Crystal & Space group & Case & Functional & Remark & E$_{vac}$ − E$_{CBM}$ [eV] \\
\hline
SnPb$_{3}$S$_{4}$(010) surface & P2$_{1}$/m, monoclinic & slab thickness = 8.3 Å & HSE & - & 3.05 \\
SnTeS$_{4}$ & - & neutral missing Te atom in a sheet, 36-atom host supercell & HLE16 & - & 7.70 \\
VZnAgO$_{4}$(100) surface & I$\bar{4}$, tetragonal & slab thickness = 7.6 Å & HSE & - & 4.10 \\
NiBa$_{2}$F$_{6}$(10$\bar{1}$0) surface & P$\bar{3}$m1, trigonal & slab thickness = 9.9 Å & HSE & - & 0.57 \\
tetragonal YNbO4 & I41/a & (001) surface, 8.2 Å film & SCAN+rVV10 & - & 3.37 \\
NbS3-I & P-1 & sheet, 2 layers & GAM & - & 4.28 \\
AgCuIn2Se4 & I-42m & (100) surface, 11.8 Å film & r²SCAN & - & 5.21 \\
Al$_{2}$BP$_{3}$(100) surface & Imm2, orthorhombic & slab thickness = 9.0 Å & GGA-PBEsol & - & 4.75 \\
Mo5Se8Te2 & Cm & sheet, 2 layers & HSE & - & 3.69 \\
Sc$_{5}$SbSe$_{5}$(100) surface & C2/m, monoclinic & slab thickness = 5.8 Å & TM & - & 3.70 \\
Cd$_{5}$OS$_{4}$(100) surface & I$\bar{4}$m2, tetragonal & slab thickness = 4.1 Å & LDA & doubtful: the cells may differ in a second way, such as a distortion that only some of them made, so their differences needn't come from the stated change & 4.46 \\
CdSiPAs(010) surface & Cc, monoclinic & slab thickness = 12.2 Å & SCAN+rVV10 & - & 4.31 \\
AlNaP$_{2}$Se$_{6}$ & C2, monoclinic & nanosheet, 1L & r²SCAN+D3(BJ) & - & 3.74 \\
SnAg$_{2}$BeS$_{4}$(100) surface & I$\bar{4}$, tetragonal & slab thickness = 14.1 Å & LDA & - & 4.22 \\
In2ZrTe3 & C2/m & (010) surface, 12.8 Å film & HSEsol & - & 4.29 \\
AlInS$_{3}$ & C2/m, monoclinic & nanosheet, 1L & optPBE-vdW & - & 5.50 \\
LuFrSe$_{2}$ & - & (11$\bar{2}$0)-oriented slab, film thickness ~8 Å, plane indexed on the ordered lattice & r²SCAN & - & 1.80 \\
Bi$_{2}$YLa(11$\bar{2}$0) surface & R$\bar{3}$m, rhombohedral & slab thickness = 9.1 Å & HSE & - & 3.65 \\
AgHS(110) surface & Ama2, orthorhombic & slab thickness = 6.5 Å & LDA & - & 3.34 \\
GaAl2BN4 & I-4 & (100) surface, 4.2 Å film & HSE & - & 3.29 \\
Al$_{2}$InNAs$_{2}$(11$\bar{2}$0) surface & P3m1, trigonal & slab thickness = 7.7 Å & r²SCAN & - & 4.32 \\
PtBaTe(11$\bar{2}$0) surface & P6$_{3}$/mmc, hexagonal & slab thickness = 4.6 Å & HSE12 & - & 2.49 \\
Co$_{2}$P$_{2}$O$_{7}$(010) surface & P2$_{1}$/c, monoclinic & slab thickness = 4.8 Å & GGA-PBEsol & not the ground state & 5.72 \\
SrMnTeO6 & P312 & (11-20) surface, 7.6 Å film & r²SCAN & - & 4.87 \\
GaBaLiP$_{2}$(100) surface & C2/m, monoclinic & slab thickness = 5.4 Å & r²SCAN & - & 2.52 \\
SnCsF$_{3}$(010) surface & Pnma, orthorhombic & slab thickness = 4.5 Å & r²SCAN & - & 0.95 \\
PdSeO$_{3}$ & - & P dopant on an O site (3-fold site) in a sheet, 1 of 18 replaced & vdW-DF-C09 & doubtful & 4.39 \\
Zn$_{3}$Sr$_{2}$O$_{5}$ & - & (010)-oriented slab, thickness: approx. 8 Å, indexing: ordered cell, substitution: Mg for outermost Zn & r²SCAN & - & 2.11 \\
Ga$_{4}$InAsSb$_{4}$(010) surface & Cm, monoclinic & slab thickness = 8.6 Å & HISS & - & 3.75 \\
TcSrO$_{3}$(100) surface & C2/m, monoclinic & slab thickness = 18.2 Å & GGA-PBEsol & - & 3.25 \\
HfZrO4 & I41/amd & (110) surface, 3.6 Å film & LDA & - & 2.60 \\
Cu$_{2}$BeBr$_{4}$(100) surface & I$\bar{4}$2m, tetragonal & slab thickness = 5.6 Å & sX-LDA & - & 3.13 \\